ZrC in Fm-3m, Rh migration by the vacancy mechanism, on C's site, paired with a vacancy of C
functional: optB86b-vdW on r2SCAN geometries
remark: not checked against measurements
binding energy of the solute–vacancy pair (positive values mean binding): 0.31 eV

Ta2AlC in P63/mmc, Bi migration by the vacancy mechanism, on Al's site, paired with a vacancy of Al
functional: RPBE on r2SCAN geometries
remark: not checked against measurements; may not be converged with the cell's size
binding energy of the solute–vacancy pair (positive values mean binding): 0.53 eV

TaN in P-62m, Ge migration by the vacancy mechanism, on Ta's site, paired with a vacancy of Ta
functional: RPBE on r2SCAN geometries
remark: not checked against measurements; may not be converged with the cell's size; a structure wasn't relaxed in its final electronic state
binding energy of the solute–vacancy pair (positive values mean binding): -0.29 eV

Ti2CN in I4_1/amd, Ni diffusion via vacancies, ordered alloy, substitutional on the Ti site, paired with a Ti vacancy
functional: r²SCAN
remark: not checked against measurements
binding energy of the solute–vacancy pair (positive values mean binding): 0.05 eV

Ni2Al3 in P-3m1, Os diffusion via vacancies, replacing aluminum, with an aluminum-site vacancy as its partner
functional: optB86b-vdW on r2SCAN geometries
remark: not checked against measurements; the host rearranges differently round the pair and the lone vacancy; in the lowest pair an atom of Ni has filled the Al vacancy and left its own site empty
binding energy of the solute–vacancy pair (positive values mean binding): 0.32 eV

HfC in Fm-3m, Rh migration by the vacancy mechanism, on Hf's site, paired with a vacancy of Hf
functional: r²SCAN
remark: not checked against measurements
binding energy of the solute–vacancy pair (positive values mean binding): 1.35 eV

Ti2AlC in P6_3/mmc, vanadium diffusion via vacancies, V substituting for Al together with an Al vacancy as the initial state, whose lowest-energy solute-vacancy complex places V on an Ti site
functional: r²SCAN
remark: not checked against measurements; the host rearranges differently round the pair and the lone vacancy
binding energy of the solute–vacancy pair (positive values mean binding): 0.07 eV